Q: What does MACE-MPA-0 (machine-learned potential) give for MgNb2O9PbSr2 (P-3m1)?
A: The Voigt–Reuss–Hill shear modulus is 69.11 GPa, the VRH-averaged elastic modulus E is 176.2 GPa, the stiffness matrix element C11 is 229.4 GPa, the stiffness matrix element C12 is 87.32 GPa, the stiffness matrix element C13 is 80.66 GPa and the stiffness matrix element C33 is 219.3 GPa.

Task: estimate the MACE-MPA-0 (machine-learned potential) result for Ta5NbSb2 (tantalum niobium antimonide) (P-4m2).
Answer: Voigt–Reuss–Hill shear modulus 80.22 GPa, VRH-averaged elastic modulus E 217.5 GPa, highest zone-center phonon frequency of the computed cell 214.3 cm^-1, mixing enthalpy with respect to Pm-3n Nb3Sb and Pm-3n Ta3Sb -2.487 meV/atom, Poisson's ratio (Voigt–Reuss–Hill average) 0.356 and vL (polycrystal) 5.081 km/s

Q: What does MACE-MPA-0 (machine-learned potential) give for V2RuCoSi2 (Pmn21)?
A: The Voigt–Reuss–Hill shear modulus is 72.90 GPa, the VRH-averaged elastic modulus E is 194.6 GPa, the Poisson's ratio (Voigt–Reuss–Hill average) is 0.335, the vL (polycrystal) is 6.564 km/s, the isotropic aggregate VS is 3.271 km/s and the ΘD (elastic) is 465.7 K.

Q: What does DFT (PBE) give for Cu2InGaO4 (copper indium gallium oxide) (P-3m1)?
A: The Voigt–Reuss–Hill shear modulus is 41.71 GPa, the VRH-averaged elastic modulus E is 113.1 GPa, the stiffness matrix element C11 is 170.6 GPa and the stiffness matrix element C12 is 78.73 GPa.

Task: estimate the SevenNet-l3i5 (machine-learned potential) result for Mg3S3SeZn (Pm-3m).
Answer: Voigt–Reuss–Hill shear modulus 37.92 GPa, VRH-averaged elastic modulus E 96.65 GPa, stiffness matrix element C11 113.6 GPa, stiffness matrix element C12 50.35 GPa and stiffness matrix element C44 42.80 GPa

Q: What does EAM (force field) give for intermetallic TiTaW2 (Cmm2)?
A: The Voigt–Reuss–Hill shear modulus is 87.04 GPa, the VRH-averaged elastic modulus E is 228.6 GPa, the Poisson's ratio (Voigt–Reuss–Hill average) is 0.313, the vL (polycrystal) is 4.655 km/s, the isotropic aggregate VS is 2.427 km/s and the ΘD (elastic) is 315.9 K.

Task: estimate the DFT (PBEsol) result for Al3Ge3H3Pb2Sr (R3).
Answer: Voigt–Reuss–Hill shear modulus 15.07 GPa, VRH-averaged elastic modulus E 41.20 GPa, highest zone-center phonon frequency of the computed cell 1302 cm^-1, Poisson's ratio (Voigt–Reuss–Hill average) 0.367, vL (polycrystal) 3.471 km/s and isotropic aggregate VS 1.591 km/s

Task: estimate the PET-OMAD-S (machine-learned potential) result for AlGaIn3N8ScY2 (Cm).
Answer: Voigt–Reuss–Hill shear modulus 91.69 GPa, VRH-averaged elastic modulus E 234.8 GPa, highest zone-center phonon frequency of the computed cell 617.5 cm^-1, Poisson's ratio (Voigt–Reuss–Hill average) 0.281, vL (polycrystal) 6.665 km/s and isotropic aggregate VS 3.680 km/s